First-principles data

* trigonal SrMg₂N₂ (space group P3̄m1): TPSS calculated energy gap 1.9 eV
* rhombohedral Ga₂Al₃As₄N (space group R3m): HISS calculated energy gap 0.5 eV
* tetragonal Sr₂RhAg (space group P4/mmm): HSE06 calculated energy gap 0.0 eV
* SnGeO4 (space group I-4m2), -2.4% biaxial strain in the (001) plane: GW (G₀W₀@r²SCAN) calculated energy gap 3.7 eV
* orthorhombic Zr₂CrPt (space group Cmmm): r2SCAN calculated energy gap 0.0 eV
* monoclinic ScGaAl₂N₄ (space group Cm): DD-RSH-CAM calculated energy gap 4.8 eV
* rhombohedral MgCdSSe (space group R3m), -2.25% biaxial (0001) strain at constant perpendicular cell length: PBEsol calculated energy gap 1.3 eV
* tetragonal WPtNi₂ (space group I4̄m2): r2SCAN calculated energy gap 0.0 eV
* tetragonal RhIr₂Al₃ (space group P4/mmm): PBEsol calculated energy gap 0.0 eV
* MgV2O6 (space group C2/m), -1.2% uniaxial strain along [100]: GW (G₀W₀@HSE06) (remark: doubtful: a label or description may not fit the structure that was computed) calculated energy gap 5.3 eV
* orthorhombic ordered Hf₀.₅Ti₀.₅Mo₃ (space group Cmmm): SOGGA calculated energy gap 0.0 eV
* monoclinic VSnSSe₃ (space group Cm), at the lattice parameters of ZrSnSSe₃: HSE06+D3(BJ) (remark: doubtful) calculated energy gap 0.3 eV
* trigonal SrLaAu₂P₂ (space group P3̄m1), uniaxial strain ∥ [112̄0]: -2.4%: HSE12s calculated energy gap 0.0 eV
* zinc-blende GaSb (space group F4̄3m), +2.4% biaxial (111) strain at constant perpendicular cell length: HSE06 calculated energy gap 0.3 eV [measured: unstrained GaSb (sphalerite, F-43m): band gap = 0.7 eV]
* K2CdO2 (space group I4/mmm): LDA calculated energy gap 1.9 eV
* triclinic HgI₂Br (space group P1): LDA calculated energy gap 1.7 eV